DFT results

Task: estimate the PET-MAD-S 1.6 (machine-learned potential) result for the (010) surface of α-PbO2-type SnO2 (Pbcn) (5.8 Å film).
Answer: surface energy γ 1.6 J m-2

Task: estimate the DFT (PBE) result for a (1 0 0)-oriented Mg5SSe3Te surface (Imm2) (8.6 Å thin film).
Answer: surface energy γ 0.4 J m-2

Q: What does rSCAN give for a (1 1 0)-oriented AlTaO4 surface (I41md) (9.2 Å thin film) (remark: doubtful: it includes the strain energy of another functional's geometry)?
A: The surface energy γ is 1.3 J m-2.

Q: What does DFT-LDA give for a (1 1 0)-oriented V2MnFe surface (P4/mmm) (6.0 Å thin film) (remark: doubtful: it includes the strain energy of another functional's geometry)?
A: The surface energy γ is 3.4 J m-2.

Task: estimate the SevenNet-0 (machine-learned potential) result for a (0 0 1)-oriented ReSTe surface (F-43m) (15.0 Å thin film).
Answer: surface energy γ 0.3 J m-2

Task: estimate the PBE+D3 result for a (1 0 0)-oriented MgZnO2 surface (Pmn21) (6.6 Å thin film) (remark: doubtful: it includes the strain energy of another functional's geometry).
Answer: surface energy γ 1.4 J m-2

Q: What does MACE-MPA-0 (machine-learned potential) give for a (0 0 1)-oriented β-Co surface (5.2 Å thin film)?
A: The surface energy γ is 2.6 J m-2.
When Co (Fm-3m) is measured, the mean surface energy is 2.282 J/m² (high temperature, near melting point).

Task: estimate the PBE+D3(BJ) result for the (0001) surface of alpha-quartz SiO2 (P3221) (7.4 Å film) (remark: doubtful: it includes the strain energy of another functional's geometry).
Answer: surface energy γ 2.2 J m-2
Experimentally, SiO2 (quartz, P3121) has a mean surface energy of 0.78 J/m² (powder).

Q: What does optB86b-vdW give for the (010) surface of BaNCSCl (P21/m) (11.4 Å film) (remark: doubtful: it includes the strain energy of another functional's geometry)?
A: The surface energy γ is 0.4 J m-2.

Q: What does DFT (PBEsol) give for a (1 1 0)-oriented PbBi surface (P4/mmm) (7.3 Å thin film)?
A: The surface energy γ is 0.5 J m-2.

Q: What does DFT (PBEsol) give for the (11-20) surface of anti-CdI2-type Ti2O (P-3m1) (4.4 Å film)?
A: The surface energy γ is 2.3 J m-2.

Task: estimate the PET-MAD-S 1.6 (machine-learned potential) result for a (11-20)-oriented MgLu surface (P-6m2) (8.2 Å thin film).
Answer: surface energy γ 1.0 J m-2

Task: estimate the DFT (PBEsol) result for a (1 0 0)-oriented CoNiB2 surface (Pmn21) (4.5 Å thin film).
Answer: surface energy γ 3.2 J m-2

Task: estimate the DFT (PBE) result for the (100) surface of HfZrTi2O8 (I-4m2) (10.2 Å film).
Answer: surface energy γ 0.6 J m-2

Task: estimate the MACE-MPA-0 (machine-learned potential) result for a (1 0 0)-oriented GeSiN2O surface (P21) (4.8 Å thin film).
Answer: surface energy γ 1.5 J m-2

Q: What does SCAN give for a (0 1 0)-oriented TiSiO4 surface (Pmc21) (15.3 Å thin film) (remark: doubtful: it includes the strain energy of another functional's geometry)?
A: The surface energy γ is 1.5 J m-2.